Simulation summary

amorphous multicomponent oxide with In, Ga and Zn cations in a mole ratio of 2:1:1, O atom (neighbours Ga at 1.85 Å (which has 3 O), Zn at 1.93 Å (5 O), In at 2.07 Å (5 O); 2.33 Å from the defect) at an O vacancy (charge 0; the missing O was bonded to 1 In and 2 Ga; nearest metals Ga at 1.1 Å, Ga at 1.7 Å, In at 2.6 Å, In at 3.0 Å and Zn at 3.3 Å)
functional: LAK ΔSCF on r2SCAN geometries
remark: not checked against measurements; a learned potential made the glass
core-level O 1s binding-energy shift (relative to its element's mean in the defect-free film): -0.21 eV

a-InGaZnO4 slab with a surface OH concentration of 6.9 per nm², reaction O-H* + ZrCl4 → O-ZrCl3* + HCl (first ligand exchange), 1.16 nm² cell
functional: transition-state theory on RPBE//r2SCAN+rVV10
remark: r2SCAN+rVV10 missed its lab check on barriers; a higher saddle may lie on the way; one patch of a glass that a learned potential made; other bonds change too
log10 of the rate constant of crossing the barrier in s⁻¹ (from the adsorbed state, 100 °C): 2.0
log10 of the rate constant of crossing the barrier in s⁻¹ (from the adsorbed state, 200 °C): 4.4
log10 of the rate constant of crossing the barrier in s⁻¹ (from the adsorbed state, 300 °C): 5.9
log10 of the rate constant of crossing the barrier in s⁻¹ (from the adsorbed state, 400 °C): 7.0

(101)-oriented alpha-cristobalite SiO2 with a silanol number of 4.9 OH/nm2 (all single silanols), reaction B-O-H* + GaMe3 → B-O-GaMe2* + CH4 (next cycle's ligand exchange; following O-H* + BCl3 → O-BCl2* + HCl and then O-BCl2* + H2O → O-BCl(OH)* + HCl and then O-BCl(OH)* + H2O → O-B(OH)2* + HCl; the grafted B is bonded to one O of the surface), 1.63 nm² cell
functional: RPBE//r2SCAN+rVV10
remark: not checked against measurements
adsorption energy before reaction (negative if bound): 0.14 eV
reaction energy (from the separated reactants to the separated products): -0.97 eV
reaction energy (from the separated reactants to the separated products, at the best site found): -0.96 eV
reaction energy (from the separated reactants to the adsorbed products, before desorption): -0.77 eV
desorption energy of the gaseous product: -0.20 eV

β-Si3N4(0001) (NH2: 6.0 nm⁻², NH: 6.0 nm⁻²), band of the antisymmetric Si-N stretch of N bonded to Hf and two Si (one mode per cell) at the reacting site after the step N-HfCl2(NH2)* + NH3 → N-HfCl(NH2)2* + HCl (earlier: HfCl4 binds at N-H and loses Cl as HCl, then NH3 replaces the grafted group's Cl with NH2, releasing HCl), 1.5 nm² cell
functional: rev-vdW-DF2
remark: the product may have lower forms
mean length of the stretching bonds: 1.699 Å

HfO2, recoiling O atom, monoclinic baddeleyite structure, axes a < b < c, β = 99°, bonded to 3 Hf, 192-atom cell at 0 K, kicked along [1 -0.98 0.34], 17° from pointing at a bonded neighbour, on a line that passes 0.6 Å from the Hf atom 2.0 Å ahead, one trajectory after a recoil of 42.8 eV
functional: PBEsol on r2SCAN geometries
remark: not checked against measurements; the pseudopotentials are a few % off in the closest collision
potential energy over the perfect crystal's (at the trajectory's highest frame): 31.29 eV

glassy GeSe, reaction Ge-Se + HCl → Ge-Cl + H-Se of one molecule with one Ge-Se bond, at one 2.43 Å bond picked as typical, with the attacked Ge bonded to 2 Se and 1 Ge, and the leaving Se to 2 Ge at an angle of 104° to the bond, with the molecule beside it, before it reacts
functional: r2SCAN+rVV10
remark: a learned potential made the glass
Bader charge of the attacked Ge: 0.55 e
Bader charge of the leaving Se: -0.70 e
Bader charge of the molecule's Cl: -0.41 e
Bader charge of the transferred H: 0.32 e

NaCl (space group Fm-3m), in tension along [111], other stresses relaxed
functional: r2SCAN
remark: on a k-mesh that may miss the band edges; past the first instability in r2SCAN
calculated band gap (at 22.5% tensile strain): 4.62 eV
calculated band gap (at 25% tensile strain): 4.43 eV
calculated band gap (at 27.5% tensile strain): 4.24 eV
calculated band gap (at 30% tensile strain): 4.06 eV
calculated band gap (at 32.5% tensile strain): 3.88 eV
calculated band gap (at 35% tensile strain): 3.70 eV

Ni (space group Fm-3m), free-standing 0.61 nm diameter [110] nanowire, 7 atoms per repeat
functional: PBEsol
mean change in bond length on relaxing from the ideal cut: -2.0 %
largest distance between nuclei across the wire: 4.7 Å

interstitial H near the interface of Al2O3 on In-terminated InP(001), 0.3 Å into the InP from interface 2, the lower cation-terminated (001) face of InP against Al2O3, bonded to 1 O at charge +1, bonded to 1 O at charge -1
functional: HSE06
remark: one site in one model; one charge is only metastable; includes a wider rearrangement of the stack; the H stays a proton, with its electrons on the stack's own atoms; not converged with the cell's size; this method missed its lab check; includes rebonding
vertical level above valence band of InP (charge -1 to 0): 1.14 eV
relaxation energy after the vertical transition (charge -1 to 0): 0.58 eV
mass-weighted displacement ΔQ between the charge states (0/-1): 10.8 amu^½ Å

zinc-blende GaAs (space group F-43m), V migration by the interstitial mechanism, path: the lowest for long-range travel, charge +2
functional: r2SCAN
migration barrier: 1.44 eV

the aqueous cleavage of the Si-N bond of Si(OH)3-N(CH3)SiH3 (a cluster model of SiCN) by water (helped by H3PO4), 3 further explicit waters, etchant at 1 mol/L, associative path
functional: ωB97M-V/SMD//B3LYP-D4
remark: this method missed its lab check
electronic energy of the reactant complex relative to the separated reactants: -55.0 kJ/mol
electronic energy of the first transition state relative to the separated reactants (Si-O forms): -44.8 kJ/mol
electronic energy of the first intermediate relative to the separated reactants (adduct): -65.2 kJ/mol
electronic energy of the second transition state relative to the separated reactants (H transfer): -63.0 kJ/mol
electronic energy of the second intermediate relative to the separated reactants (adduct): -64.1 kJ/mol
electronic energy of the third transition state relative to the separated reactants (Si-N breaks): -57.8 kJ/mol

SiC (4H polytype, (0001) surface, each top Si singly H-terminated), etch step (*C)3Si• + Br2(g) → (*C)3SiBr + Br(g) (the dangling bond taking Br from Br2), 0.98 nm² cell
functional: HSE06-D3(BJ)//r2SCAN+rVV10 with a CCSD(T) cluster correction
remark: not checked against measurements; on the hexagonally stacked one of this polytype's two terraces; without the halogen atom's spin-orbit coupling
reaction energy (from the separated reactants to the separated products): -2.32 eV
reaction energy (from the separated reactants to the adsorbed products, before desorption): -2.48 eV

amorphous multicomponent oxide with In, Ga and Zn cations in a mole ratio of 3:1:1, Ga atom (bonded to 4 O; to 5 O without the defect; 3.91 Å from the defect) at an O vacancy (charge 0; the missing O was bonded to 2 In and 2 Zn; nearest metals In at 1.6 Å, In at 1.8 Å, Zn at 2.3 Å, Zn at 2.5 Å and Zn at 3.2 Å)
functional: LAK on r2SCAN geometries
remark: such values missed their lab check; a learned potential made the glass; includes a lasting rearrangement of the glass
quadrupole coupling C_Q of ⁷¹Ga: -27.2 MHz

polar orthorhombic (Pca21) ZrO2 with Ga on 6.25% of the cation sites and compensating vacancies on 1.56% of the O sites, (001) film at -1% biaxial strain, one quasi-random Zr30Ga2O63 cell, uniform polarization reversal with the polar and spacer layers swapping roles
functional: r2SCAN
remark: the same calculation in r2SCAN+rVV10 missed its lab check; real films switch at far lower fields
intrinsic coercive field from the path's steepest slope (forward): 4.9 MV/cm
intrinsic coercive field from the path's steepest slope (backward): 2.9 MV/cm

cleavage of hydrogen from surface-bound CH3C(CH)OH, with CH3C(CH)O and H both staying adsorbed, on NiAl(100) terminated by aluminum
functional: r2SCAN+rVV10//rev-vdW-DF2
remark: not checked against measurements
reaction energy (each species adsorbed separately): -1.68 eV

SiMe3(NMe2) adsorbed on bare Ru(10-10), coverage 1.09 per nm², intact
functional: r2SCAN+rVV10
remark: at best metastable, as a reacted form is lower in r2SCAN+rVV10
net Bader charge on the adsorbate: 0.03 e
work function change on adsorption: -1.55 eV